When a V atom (in C3H7O2V; bonded to 2 O, and to 2 O of the surface) of the adsorbed product of the step O-VO(OiPr)2* + H → O-VO(OiPr)* + iPrOH (earlier: VO(OiPr)3 binds at O-H and loses OiPr as iPrOH) on α-cristobalite SiO2(101) with 4.9 single silanols per nm² (coverage 0.61 per nm²) is calculated with HSE06 ΔSCF on r2SCAN+rVV10 geometries (remark: its lab check passed, but had no case like this; its calibration, in a metal, may not carry over; the product may have lower forms; about the mean of a spin-split line; less sure for a transition metal in a compound), the V 2p3/2 core ionization energy (relative to the vacuum level of the surface with no adsorbate, calibrated using one experimental peak) is 521.43 eV.